Simulation summary

With r²SCAN, we obtain for Ta₅B₆ (Cmmm, #65) (calculated at 300 K) a wavenumber below which vibrational modes carry 50% of the heat current of 127 cm⁻¹ and a wavenumber below which vibrational modes carry 90% of the heat current of 184 cm⁻¹.
Calculations on SrScO(BO₃) (Pnma, #62) (calculated at 600 K) with r²SCAN yield a wavenumber below which vibrational modes carry 50% of the heat current of 76 cm⁻¹ and a wavenumber below which vibrational modes carry 90% of the heat current of 230 cm⁻¹.